{"formula": "4L-MoSe₂ with an AbA–BcB–CaC–AbA stacking sequence", "case": "stacking order: bottom → top, anions: uppercase", "xc": "r2SCAN+rVV10", "lattice constant (fixed at the monolayer value) [Å]": 3.302, "out-of-plane potential difference (top minus bottom, in vacuum) [mV]": -148.1, "2D sheet polarization normal to the plane (positive toward the top) [pC/m]": -1.311}
{"formula": "gas-phase reaction PdCl2(tmeda) → PdCl(tmeda) + Cl", "case": "tmeda: tetramethylethylenediamine", "xc": "a collision-limit estimate on PBE0-D3(BJ)", "remark": "not checked against measurements", "log₁₀ of the upper-bound high-pressure-limit rate coefficient in s⁻¹ at 200 °C": -17.9, "log₁₀ of the upper-bound high-pressure-limit rate coefficient in s⁻¹ at 300 °C": -11.6, "log₁₀ of the upper-bound high-pressure-limit rate coefficient in s⁻¹ at 400 °C": -7.2}
{"formula": "low-density a-InGaZnO₄ model with ρ = 4.75 g·cm⁻³", "case": "Ga atom (bonded to 4 O at 1.79 to 1.89 Å), no defects, quench #6", "xc": "HSE06 on r2SCAN geometries", "remark": "such values missed their lab check; a learned potential made the glass", "C_Q (e²qQ/h) of ⁷¹Ga [MHz]": -26.3}
{"formula": "amorphous In-Ga-Zn oxide (In:Ga:Zn = 1:4:1)", "case": "O atom (bonded to 2 Ga and 1 Zn; 3.05 Å from the defect) at interstitial H (charge -1; as a hydroxyl; nearest metals Ga at 2.4 Å, Ga at 2.5 Å, Ga at 2.9 Å, In at 3.1 Å and Ga at 3.3 Å)", "xc": "HSE06 on r2SCAN geometries", "remark": "such values missed their lab check; a learned potential made the glass; metals trap two of the electrons, and in HSE06 such forms are almost never as stable as charge +1", "C_Q(¹⁷O) [MHz]": 6.14}
{"formula": "perovskite-type CaTiO₃", "case": "(001) film at +2% biaxial strain, space group Pmn21, pseudocubic axes a ≤ b", "xc": "GGA-PBEsol", "remark": "the same calculation in PBEsol on the r2SCAN+rVV10 structure missed its lab check", "optical dielectric constant ε_opt (E ∥ a)": 5.76, "optical dielectric constant along the b axis": 5.76, "high-frequency dielectric constant along c": 6.07}
{"formula": "O atom elimination from MoO₂S upon gas-phase electron capture to leave the MoOS⁻ anion", "xc": "ωB97M-V//ωB97X-D3(BJ)", "remark": "not checked against measurements; unsure, as CCSD(T) disagrees", "thermochemical threshold at 0 K [eV]": 3.19}
{"formula": "V_Si near the SiO₂/Si(111) interface", "case": "0.9 Å into the Si from interface 1, at a site bonded to 1 O + 3 Si, Fermi level at the VBM of Si, against Si", "xc": "HSE06 hybrid DFT", "remark": "one site in one model; includes a wider rearrangement of the stack; the carrier is trapped on other atoms nearby; a lower state of another sort isn't counted; not checked against measurements", "E_f (q = -2) [eV]": 5.82}
{"formula": "Ru(acac)2(CO)2 adsorbed on Ru/Si-terminated CsCl-type RuSi(110)", "case": "acac: acetylacetonate", "xc": "r2SCAN+rVV10//rev-vdW-DF2", "remark": "the same calculation in rev-vdW-DF2 missed its lab check on binding energies", "adsorption Gibbs free energy ΔG_ads(T, p) at T = 200 °C and p = 10 Pa, harmonic approximation [eV]": 0.45, "adsorption Gibbs free energy ΔG_ads(T, p) at T = 300 °C and p = 10 Pa, harmonic approximation [eV]": 0.80, "adsorption Gibbs free energy ΔG_ads(T, p) at T = 400 °C and p = 10 Pa, harmonic approximation [eV]": 1.14}
{"formula": "Q³ α-cristobalite SiO₂(101) surface (4.9 SiOH nm⁻²)", "case": "band of the bend of OH bonded to Si (the highest in wavenumber of 3 such; one mode per cell) at the reacting site after the step O-SiH2I* + H2O → O-SiH2(OH)* + HI (earlier: SiH2I2 binds at O-H and loses I as HI), A_cell = 1.6 nm²", "xc": "r2SCAN+rVV10", "remark": "such values missed their lab check in r2SCAN+rVV10; the product may have lower forms", "ω_harm [cm-1]": 1112, "harmonic frequency of the deuterated isotopologue (D replacing H) [cm-1]": 820}
{"formula": "gas-phase reaction Ru(iPr-amd)2 → Ru(iPr-amd) + iPr-amd", "case": "iPr-amd: N,N'-diisopropylacetamidinato", "xc": "a collision-limit estimate on ωB97M(2)//PBE0-D3(BJ)", "remark": "not checked against measurements; a ground state's spin is unsure", "log₁₀ of the upper-bound high-pressure-limit rate coefficient in s⁻¹ at 200 °C": -27.6, "log₁₀ of the upper-bound high-pressure-limit rate coefficient in s⁻¹ at 300 °C": -18.9, "log₁₀ of the upper-bound high-pressure-limit rate coefficient in s⁻¹ at 400 °C": -12.8}
{"formula": "Si-terminated fluorite CoSi2(111) / about 5 Å of melt-quenched TaN / Si-terminated fluorite CoSi2(111) junction", "case": "mean of 3 small samples, listed from the bottom up, close-packed rows parallel, the two leads aligned", "xc": "r2SCAN meta-GGA", "remark": "this method missed its lab check; a learned potential made the glass; the film has reacted with the leads", "rigid work of separation at the weakest rigid cut [J m-2]": 3.47, "relaxed work of separation at the weakest rigid cut [J m-2]": 2.80}
{"formula": "Al₃Ta", "sg": "I4/mmm", "case": "(103) surface, outer planes as cut: Ta/Al/Al/Al at depths of 0.0/0.6/1.1/1.7 Å, axes: 3.8 × 3.8 × 8.6 Å", "xc": "RPBE//rev-vdW-DF2", "remark": "not checked against measurements", "work function Φ [eV]": 3.7, "measured": "Al3Ta (phase not stated): work function 3 eV (1500 K, approximate)"}
{"formula": "gas-phase reaction [InEt3]2 → 2 InEt3", "xc": "ωB97M(2)//PBE0-D3(BJ)", "remark": "the dimer is a loose pair", "Δ_dissH(298 K) [kJ/mol]": 46.7}
{"formula": "orthorhombic Pca2_1 Hf₀.₅Zr₀.₅O₂ with Ga and Sc on 6.25% and 6.25% of the cation sites and compensating V_O on 3.12% of the O sites", "case": "fully relaxed (zero stress), one Hf₁₄Zr₁₄Ga₂Sc₂O₆₂ SQS realization, single ferroelectric domain, Voigt axes 1 ∥ long lattice vector and 3 ∥ P counted from fluorite", "xc": "HSE06 hybrid DFT", "remark": "not checked against measurements; the polar phase is strongly distorted; a more distorted form of the stress-free polar phase is lower", "piezoelectric strain coefficient d33 [pm/V]": -2.2, "piezoelectric strain coefficient d31 [pm/V]": -4.6, "piezoelectric strain coefficient d32 [pm/V]": -1.9, "piezoelectric strain coefficient d15 [pm/V]": -4.1, "piezoelectric strain coefficient d24 [pm/V]": 6.8, "d33,f of a substrate-clamped film along the c axis [pm/V]": -3.92}
{"formula": "rutile-structured TiO₂ with In-for-Ti and Cl-for-O substitutions (1 and 1, respectively, per 8-f.u. supercell)", "case": "most stable arrangement identified, unstressed, Cm (No. 8), ideal rutile frame with a ≤ b, mechanically clamped monodomain at 0 K", "xc": "r2SCAN+rVV10 with PBEsol's Born charges and ε∞", "remark": "this method missed its lab check; the cell is polar, so this may be a frozen ferroelectric's response; undoped rutile TiO2 comes out much too soft", "effective k value along a over ±1 MV/cm": 97.7, "field-induced polarization along a at 1 MV/cm (stiffer sense) [μC cm⁻²]": 7.95, "dielectric energy density under 1 MV/cm applied in the less polarizable sense along a [J/cm³]": 3.22, "a-axis polarisation induced by a field of 1 MV/cm in the more polarisable sense [μC cm⁻²]": 9.18, "Wst (1 MV/cm, E ∥ a, softer sense) [J/cm³]": 3.11}
{"formula": "cyclo[CH₂CH₂CH₂CH₂CH₂]_ads → cyclo[CH₂CH₂CH₂CH₂CH]_ads + H_ads at the Al/Co-terminated CoAl(110) surface", "xc": "harmonic transition-state theory on RPBE//rev-vdW-DF2", "log10 of the reverse rate coefficient in s⁻¹ per surface site at 300 °C, for unit coverages of the reacting species": 8.9, "log10 of the reaction probability per incident gas molecule at 300 °C": -13.0}
{"formula": "gas-phase reaction WF6 + cyclo[OSiH2OSiH2OSiH2] → W(OSiH2OSiH2OSiH2F)F5", "case": "second reactant: a molecular model of a siloxane ring of three Si; surface modeled: silica", "xc": "ωB97X-D3(BJ)", "ΔrS(298 K, 1 bar) [J/(mol K)]": -125.5, "ΔZPE of reaction [kJ/mol]": 2.1}
{"formula": "silicon oxycarbide (amorphous, 9 at% C, 0 at% H, model formula Si₄₂C₁₀O₆₄)", "case": "reaction Si-O + NH3 → Si-NH2 + H-O of one molecule with one Si-O bond, one bond chosen as representative, 1.66 Å long, coordination 3 O + 1 C at the attacked Si and 2 Si at the leaving O, angle at that O 129°", "xc": "PBE0-D3(BJ) on r2SCAN+rVV10 geometries", "remark": "not checked against measurements; the glass is a bond-switching model; other bonds change too", "E(pre-reaction complex) − E(empty glass) − E(free molecule) [eV]": -0.67}
{"formula": "CO on S's site in free-standing monolayer 2H-MoS2", "xc": "dielectric-dependent range-separated hybrid r2SCAN", "remark": "such values missed their lab check", "(0/+) CTL above the VBM [eV]": 0.23, "(0/+) CTL below the CBM [eV]": 2.52, "ε(+1/0) − E_vac [eV]": -6.43, "(−/0) CTL above the VBM [eV]": 1.71, "(−/0) CTL below the CBM [eV]": 1.04, "ε(0/-1) − E_vac [eV]": -4.95}
{"formula": "V₂P", "sg": "Pnma", "case": "r2SCAN-relaxed structure, b < a < c", "xc": "GGA-PBEsol", "G/A (ballistic) across (111) [×10¹⁵ S/m²]": 0.615}
{"formula": "polar orthorhombic (Pca21) Hf0.5Zr0.5O2 with Gd on 6.25% of the cation sites and F on 3.12% of the anion sites", "case": "stress-free, one quasi-random Hf15Zr15Gd2O62F2 cell", "xc": "r2SCAN+rVV10", "mean Gd charge state from Bader partitioning, positive for electron loss [e]": 2.23, "mean Hf charge state from Bader partitioning, positive for electron loss [e]": 2.73, "mean Zr charge state from Bader partitioning, positive for electron loss [e]": 2.69, "mean O charge state from Bader partitioning, positive for electron loss [e]": -1.36, "mean F charge state from Bader partitioning, positive for electron loss [e]": -0.82}
{"formula": "reaction AlBr* + H* → Al* + HBr* on Al-terminated γ-TiAl(110)", "xc": "harmonic transition-state theory on optB88-vdW//rev-vdW-DF2", "remark": "the same calculation in rev-vdW-DF2 missed its lab check on barriers; only an estimate, as no saddle converged", "log10 of the forward rate constant in s⁻¹ at 200 °C, per site at unit coverages": -13.1, "log10 of the forward rate constant in s⁻¹ at 300 °C, per site at unit coverages": -8.4, "log10 of the forward rate constant in s⁻¹ at 400 °C, per site at unit coverages": -5.1, "log10 of the reverse rate coefficient in s⁻¹ per surface site at 300 °C, for unit coverages of the reacting species": 12.3}
{"formula": "3C-SiC", "sg": "F-43m", "case": "copper substituting for carbon, charge state +3, off-site Cu (interstitial–vacancy-like), free-carrier scattering neglected, defect concentration 1×10²⁰ cm⁻³", "xc": "r2SCAN + T-matrix and Boltzmann transport", "remark": "this method missed its lab check on dopants that give free carriers; the defect's scattering is probably a little low; may not be converged in the phonon mesh", "κ_lat at 300 K with the defect modeled as a pure force-constant perturbation [W/mK]": 217}
{"formula": "water-induced Si–H scission in Si(OH)₃-H under aqueous conditions", "case": "in pure water, 3 extra waters treated explicitly, associative pathway other than the most favorable one found", "xc": "DLPNO-CCSD(T)/CBS//B3LYP-D4 plus ωB97M-V/SMD solvation", "remark": "this method missed its lab check", "effective activation Gibbs energy at 25 °C (maximum rise above the lowest preceding minimum, reactants included) [kJ/mol]": 119.8}